Simulation summary

Crystal  Symmetry  System  Method  VBM depth below vacuum [eV]
ScAgSe2  P212121  (001) surface, 13.1 Å film  r²SCAN  6.08
hexagonal barium nickel oxide BaNiO3 (11-20) surface  P63mc, No. 186  8.4 Å film  HSE12  6.79